According to PBE+D3(BJ), Bi2Nb2Te3Se5 in Pm (remark: doubtful: the cell and its end members may not have kept one structure) has an excess enthalpy over a mechanical mixture of Pmn21 BiNbTe4 and Pmn21 BiNbSe4 of 4.366 meV atom⁻¹.